Within r²SCAN+U, Mn2O6Ti (C2/m) is found to have a shear elastic modulus of 81 GPa and a tensile modulus of 212 GPa.

ordered LuInTe1.5Se0.5 (R3m) was studied in r²SCAN with the gap of HSE06, with independent particles, where its 365 nm k value of the film equals 2.19 and its real part of the film's complex refractive index at 365 nm equals 4.24.

GaSn2Bi (I-42d) was studied in r²SCAN's bands fitted to HSE06's (with spin-orbit coupling), where its Eg used (HSE06+SOC, < 0 for band overlap) equals -0.51 eV.

Within r2SCAN, tristrontium tellurate (I4_1/a) (temperature: 300) is found to have a c-axis κ_lat at room temperature from first-principles Boltzmann transport (r²SCAN) of 0.66 W/(m K).